We ran r2SCAN+rVV10 and r2SCAN on AuPS2 (Pm) (remark: signs depend on the cell's orientation) and found that its piezoelectric coefficient d$_{11}$ is 1.7 pC/N, its piezoelectric coefficient d$_{12}$ is -0.6 pC/N, its piezoelectric coefficient d$_{13}$ is -2.0 pC/N, its piezoelectric coefficient d$_{15}$ is 8.4 pC/N, its piezoelectric coefficient d$_{24}$ is 11.8 pC/N and its piezoelectric coefficient d$_{26}$ is 70.7 pC/N.
We ran r2SCAN+rVV10 and r2SCAN on CaBr$_2$·6H$_2$O (P321, No. 150) (remark: signs depend on the cell's orientation) and found that its piezoelectric coefficient d$_{11}$ is -0.5 pC/N and its piezoelectric coefficient d$_{14}$ is 3.0 pC/N.
We ran r2SCAN+rVV10 and r2SCAN on ordered CdSe$_{0.8}$S$_{0.2}$ (P3m1, No. 156) (remark: signs depend on the cell's orientation) and found that its piezoelectric coefficient d$_{15}$ is 13.2 pC/N, its piezoelectric coefficient d$_{22}$ is -0.8 pC/N, its piezoelectric coefficient d$_{31}$ is 4.5 pC/N and its piezoelectric coefficient d$_{33}$ is -8.7 pC/N.
We ran r²SCAN on Ba$_2$ZnSe$_2$F$_2$ (P-4m2, No. 115) (remark: signs depend on the cell's orientation) and found that its piezoelectric coefficient d$_{15}$ is 0.3 pC/N and its piezoelectric coefficient d$_{31}$ is -0.5 pC/N.
When CoMnCr$_2$O$_6$ (R3, No. 146) is calculated with r2SCAN+U and HSE06 (remark: signs depend on the cell's orientation), the piezoelectric coefficient d$_{11}$ is 1.1 pC/N, the piezoelectric coefficient d$_{14}$ is 1.5 pC/N, the piezoelectric coefficient d$_{15}$ is 1.5 pC/N, the piezoelectric coefficient d$_{22}$ is 0.2 pC/N, the piezoelectric coefficient d$_{31}$ is 0.6 pC/N and the piezoelectric coefficient d$_{33}$ is -0.5 pC/N.
When Gd5Mo2O12 (P1) is calculated with r2SCAN+U and HSE06 (remark: signs depend on the cell's orientation), the piezoelectric coefficient d$_{31}$ is 0.9 pC/N, the piezoelectric coefficient d$_{32}$ is 0.1 pC/N, the piezoelectric coefficient d$_{33}$ is -0.6 pC/N, the piezoelectric coefficient d$_{34}$ is 0.3 pC/N, the piezoelectric coefficient d$_{35}$ is 0.1 pC/N and the piezoelectric coefficient d$_{36}$ is -0.2 pC/N.
When Hg$_2$GeSe$_4$ (I-4, No. 82) is calculated with r2SCAN+rVV10 and r2SCAN (remark: signs depend on the cell's orientation), the piezoelectric coefficient d$_{14}$ is 17.9 pC/N, the piezoelectric coefficient d$_{15}$ is -0.9 pC/N, the piezoelectric coefficient d$_{31}$ is -5.8 pC/N and the piezoelectric coefficient d$_{36}$ is 10.8 pC/N.
When Mn$_3$SiS$_2$F$_6$ (C2, No. 5) is calculated with r2SCAN+U and HSE06 (remark: signs depend on the cell's orientation), the piezoelectric coefficient d$_{34}$ is -5.5 pC/N and the piezoelectric coefficient d$_{36}$ is 4.3 pC/N.
We ran r2SCAN+rVV10 and r2SCAN on CdSnAsP (Cc, No. 9) (remark: signs depend on the cell's orientation) and found that its piezoelectric coefficient d$_{31}$ is 0.3 pC/N, its piezoelectric coefficient d$_{32}$ is -0.2 pC/N, its piezoelectric coefficient d$_{33}$ is 0.0 pC/N and its piezoelectric coefficient d$_{35}$ is 0.1 pC/N.
We ran r²SCAN on MgZrPt$_2$Sb$_2$ (I-42d, No. 122) (remark: signs depend on the cell's orientation) and found that its piezoelectric coefficient d$_{14}$ is 2.9 pC/N and its piezoelectric coefficient d$_{36}$ is 4.7 pC/N.
We ran r2SCAN+rVV10 and r2SCAN on AuAsSe (Pca2$_1$, No. 29) (remark: signs depend on the cell's orientation) and found that its piezoelectric coefficient d$_{15}$ is 1.4 pC/N, its piezoelectric coefficient d$_{24}$ is 4.3 pC/N, its piezoelectric coefficient d$_{31}$ is -6.5 pC/N, its piezoelectric coefficient d$_{32}$ is 1.1 pC/N and its piezoelectric coefficient d$_{33}$ is 3.0 pC/N.
When LaAlMoO$_6$ (P312, No. 149) is calculated with r²SCAN (remark: signs depend on the cell's orientation), the piezoelectric coefficient d$_{14}$ is -27.1 pC/N and the piezoelectric coefficient d$_{22}$ is -5.3 pC/N.
When BiAsTeSe2 (R3m) is calculated with r2SCAN+rVV10 and r2SCAN (remark: signs depend on the cell's orientation), the piezoelectric coefficient d$_{15}$ is 36.8 pC/N, the piezoelectric coefficient d$_{22}$ is -6.0 pC/N, the piezoelectric coefficient d$_{31}$ is -3.9 pC/N and the piezoelectric coefficient d$_{33}$ is 30.5 pC/N.
When junitoite (CaZn$_2$Si$_2$O$_7$·H$_2$O) is calculated with r²SCAN (remark: signs depend on the cell's orientation), the piezoelectric coefficient d$_{15}$ is 10.4 pC/N, the piezoelectric coefficient d$_{24}$ is 0.8 pC/N, the piezoelectric coefficient d$_{31}$ is 2.0 pC/N, the piezoelectric coefficient d$_{32}$ is -2.8 pC/N and the piezoelectric coefficient d$_{33}$ is -1.0 pC/N.
When CaMn4O6 (P21) is calculated with r2SCAN+U and HSE06 (remark: signs depend on the cell's orientation), the piezoelectric coefficient d$_{14}$ is -1.5 pC/N, the piezoelectric coefficient d$_{16}$ is 1.3 pC/N, the piezoelectric coefficient d$_{21}$ is 0.4 pC/N, the piezoelectric coefficient d$_{22}$ is -2.2 pC/N, the piezoelectric coefficient d$_{23}$ is -0.3 pC/N and the piezoelectric coefficient d$_{25}$ is -2.9 pC/N.
When BaCu$_2$F$_8$ (C2, No. 5) is calculated with r²SCAN (remark: signs depend on the cell's orientation), the piezoelectric coefficient d$_{14}$ is -1.0 pC/N, the piezoelectric coefficient d$_{16}$ is -0.8 pC/N, the piezoelectric coefficient d$_{21}$ is 3.9 pC/N, the piezoelectric coefficient d$_{22}$ is 12.6 pC/N, the piezoelectric coefficient d$_{23}$ is -7.6 pC/N and the piezoelectric coefficient d$_{25}$ is -2.1 pC/N.